ordered Cd0.2Zn0.8O (I-4m2) by DD-RSH-CAM with spin-orbit coupling => computed difference between the lowest direct and fundamental band gaps (E_dir − E_g) in DD-RSH-CAM 0.00 eV